* MoS$_2$, two-dimensional structure, bilayer, parallel stacking, S above a hollow site: DFT-PBE (remark: doubtful) ionization potential 5.3 eV
* Cd3ZnS2TeSe (space group Pm), 2 + 2 superlattice: DFT-PBE mean distance from Se to its 4 nearest neighbours 2.636 Å, mean distance from Te to its 4 nearest neighbours 2.769 Å